Within PET-OMat-S (machine-learned potential), ordered Mg0.4Cd0.4Hg0.2Te (R3m, #160) is found to have a lowest optical phonon at the zone centre (negative if imaginary) of 18.17 cm⁻¹.

Ru2Ni2Co intermetallic (Immm, #71) was studied in r2SCAN, where its lowest optical phonon at the zone centre (negative if imaginary) equals 115.9 cm⁻¹.